First-principles data

Crystal; Symmetry; System; Method; Remark; Result
tetragonal gold(I) iodide (AuI); #138; (001) plane strained biaxially by +4.5%, remaining dimensions unchanged; DFT (LDA); -; "strain energy per atom 16.85 meV per atom; average in-plane stress (tensile positive) 1.724 GPa"
orthorhombic Ti2NbHfSi4; #47; biaxially strained by +0.75% in the (100) plane; MACE-MPA-0 (machine-learned potential); -; "strain energy per atom 1.000 meV per atom; average in-plane stress (tensile positive) 1.335 GPa"
cubic perovskite barium titanate; -; [001] axis strained uniaxially by +4.5%; PBE+U; -; "strain energy per atom 16.26 meV per atom; σ_uniaxial (tensile > 0) 8.474 GPa"
ZrNbN2; P4/mmm; -0.75% uniaxial strain along [100]; PET-MAD-S 1.6 (machine-learned potential); -; "strain energy per atom 0.363 meV per atom; σ_uniaxial (tensile > 0) -1.477 GPa"
GeCSi6; R3; -1% biaxial strain in the (0001) plane; PET-OMat-S (machine-learned potential); -; "strain energy per atom 1.856 meV per atom; average in-plane stress (tensile positive) -1.768 GPa"
orthorhombic GaIn3Se4; #65; [001] axis strained uniaxially by +3%; DFT (r2SCAN); doubtful; strain energy per atom 2.965 meV per atom
MgZnO2; P-4m2; -2% biaxial strain in the (001) plane; DFT (r2SCAN); -; "strain energy per atom 3.341 meV per atom; average in-plane stress (tensile positive) -2.309 GPa"
tetragonal MoGeSi; #107; [001] axis strained uniaxially by -1.5%; DFT-PBE; -; "strain energy per atom 3.513 meV per atom; σ_uniaxial (tensile > 0) -5.498 GPa"
monoclinic ScMg4RbAs4; #10; (001) plane strained biaxially by +3%, remaining dimensions unchanged; PET-OMat-S (machine-learned potential); -; "strain energy per atom 14.29 meV per atom; average in-plane stress (tensile positive) 2.940 GPa"
Fe3Ni5; Pmm2; -0.5% biaxial strain in the (001) plane; PET-OMat-S (machine-learned potential); -; "strain energy per atom 0.605 meV per atom; average in-plane stress (tensile positive) -1.760 GPa"
orthorhombic Sn2Zn3Pt3; #25; biaxially strained by -2% in the (010) plane; PET-MAD-S 1.6 (machine-learned potential); -; "strain energy per atom 4.220 meV per atom; average in-plane stress (tensile positive) -1.852 GPa"
HfNF; F-43m; -3.6% uniaxial strain along [111], other dimensions held; DFT-PBE; -; "strain energy per atom 13.05 meV per atom; σ_uniaxial (tensile > 0) -10.66 GPa"
orthorhombic TaPb2ScO6; #38; biaxially strained by -2% in the (001) plane; PET-OMat-S (machine-learned potential); -; "strain energy per atom 9.143 meV per atom; average in-plane stress (tensile positive) -5.299 GPa"
Pb2CdSeTe2; I4mm; +3% biaxial strain in the (001) plane, other dimensions held; PET-MAD-S 1.6 (machine-learned potential); -; "strain energy per atom 17.01 meV per atom; average in-plane stress (tensile positive) 2.677 GPa"
tetragonal Al3Co; #123; (001) plane strained biaxially by +2.4%, remaining dimensions unchanged; PET-OMat-S (machine-learned potential); -; "strain energy per atom 15.08 meV per atom; average in-plane stress (tensile positive) 6.450 GPa"
orthorhombic SnGe4Si; #44; biaxially strained by +1% in the (001) plane; SevenNet-l3i5 (machine-learned potential); -; "strain energy per atom 1.409 meV per atom; average in-plane stress (tensile positive) 0.901 GPa"
C; -; sheet, +4% uniaxial strain in its plane, at right angles to a shortest lattice vector; AM05; -; "strain energy per atom 42.06 meV per atom; σ2D (uniaxial, tensile positive) 12.67 N/m"
monoclinic GeSiN2O; #8; -3% [100] uniaxial strain, lateral dimensions fixed; DFT-PBE; -; "strain energy per atom 7.866 meV per atom; σ_uniaxial (tensile > 0) -5.999 GPa"
zinc blende silver chloride; -; [110] axis strained uniaxially by +3%; PET-OMAD-S (machine-learned potential); -; "strain energy per atom 0.706 meV per atom; σ_uniaxial (tensile > 0) 0.339 GPa"
wurtzite-derived zinc silicon nitride; -; biaxially strained by +2% in the (010) plane; DFT-PBE; -; "strain energy per atom 10.05 meV per atom; average in-plane stress (tensile positive) 7.599 GPa"
Ni3PtSi4; Pm; -2.4% uniaxial strain along [001]; PET-OMAD-S (machine-learned potential); -; "strain energy per atom 3.167 meV per atom; σ_uniaxial (tensile > 0) -3.353 GPa"
orthorhombic AlGa2N3; #44; [010] axis strained uniaxially by +2%; PET-OMat-S (machine-learned potential); -; "strain energy per atom 4.128 meV per atom; σ_uniaxial (tensile > 0) 5.673 GPa"
rhombohedral GaBP2; #160; biaxially strained by +1% in the (0001) plane; PBE+D4; -; "strain energy per atom 2.333 meV per atom; average in-plane stress (tensile positive) 2.320 GPa"
Ba2ZrSnO6; Fm-3m; +2% biaxial strain in the (001) plane, other dimensions held; rigid-ion Morse (force field); -; "strain energy per atom 13.35 meV per atom; average in-plane stress (tensile positive) 7.003 GPa"
rhombohedral Al5In2; #166; +2.4% [11-20] uniaxial strain, lateral dimensions fixed; PET-OMAD-S (machine-learned potential); -; "strain energy per atom 2.566 meV per atom; σ_uniaxial (tensile > 0) 1.681 GPa"
trigonal Cd3S2Te; #156; biaxially strained by -2% in the (0001) plane; DFT-PBE; -; "strain energy per atom 6.138 meV per atom; average in-plane stress (tensile positive) -1.658 GPa"
SeS2; C2; +2% biaxial strain in the (010) plane, other dimensions held; DFT (LDA); -; "strain energy per atom 4.312 meV per atom; average in-plane stress (tensile positive) 2.077 GPa"
cubic cesium (Cs); #229; [001] axis strained uniaxially by -0.8%; PET-OMAD-S (machine-learned potential); -; "strain energy per atom 0.901 meV per atom; σ_uniaxial (tensile > 0) 0.229 GPa"
orthorhombic NbTaAsP; #44; [100] axis strained uniaxially by -3%; PET-MAD-S 1.6 (machine-learned potential); -; "strain energy per atom 11.03 meV per atom; σ_uniaxial (tensile > 0) -7.127 GPa"
rock salt zinc oxide; -; biaxially strained by -0.5% in the (001) plane; DFT-PBE; -; "strain energy per atom 0.436 meV per atom; average in-plane stress (tensile positive) -1.444 GPa"
tetragonal Zn6K2O7; #136; biaxially strained by +1.5% in the (100) plane; SevenNet-l3i5 (machine-learned potential); -; "strain energy per atom 0.418 meV per atom; average in-plane stress (tensile positive) 1.613 GPa"
tetragonal Al3Ni9C; #123; biaxially strained by +1.2% in the (001) plane; DFT-PBE; -; "strain energy per atom 2.185 meV per atom; average in-plane stress (tensile positive) 2.687 GPa"